Task: estimate the scalar-relativistic r2SCAN result for the isolated neutral H–La diatomic system (spin treatment: unrestricted, state: lowest found).
Answer: spin-squared expectation value ⟨S²⟩ at 0.25 Å 0.01, spin-squared expectation value ⟨S²⟩ at 0.3 Å 0.01, spin-squared expectation value ⟨S²⟩ at 0.35 Å 0.00, spin-squared expectation value ⟨S²⟩ at 0.4 Å 0.00, spin-squared expectation value ⟨S²⟩ at 0.45 Å 0.00 and spin-squared expectation value ⟨S²⟩ at 0.5 Å 0.41